compound, space group, theory, g(EF) [per eV per atom]
L12 Cu₃Pd, -, r2SCAN, 0.37
GeRhZr, "P6̄2m, hexagonal", r2SCAN, 0.16
Ca2Cu3AgAs4, P-4m2, r2SCAN, 0.31
Y5PtTe4, I4/mmm, r²SCAN+rVV10, 0.45
MgSc₅Se₈, "F4̄3m, cubic", r²SCAN+rVV10, 0.41
Cr₃Pd₁₂Ti, "P4/mmm, tetragonal", r2SCAN, 1.07
Ni15InAl4, P4/mmm, r2SCAN, 0.54
Mn₃NbTa₂, "P4/mmm, tetragonal", r2SCAN, 0.25
Ba₄RhSn, "C2/c, monoclinic", r2SCAN, 0.37
Pt₉SnY₂, "P4/mmm, tetragonal", r2SCAN, 0.56
CuNY₃, "Cmcm, orthorhombic", r2SCAN, 0.48
InPtRu₂Sc₄, "R3̄m, rhombohedral", r2SCAN, 0.31
AgSnZr, "P6₃mc, hexagonal", r2SCAN, 0.34
CaNi₄Sn₂, "I4/mcm, tetragonal", r2SCAN, 0.57
Al₇Ca₂Cu₂La, "R3̄m, rhombohedral", r2SCAN, 0.38
Cu₄Sr₅, "P6₃/mcm, hexagonal", r2SCAN, 0.73